When 1T-TaS2 (P-3m1) is calculated with mTASK, the density of states N(E) averaged over approximately EF ± 0.2 eV is 0.435 states/eV per atom and the Fermi velocity averaged over the Fermi surface is 6.037 10⁵ m/s.